[BLYP] rhombohedral Au2Bi2InSb (R3m, #160): formation energy = 0.02 eV atom⁻¹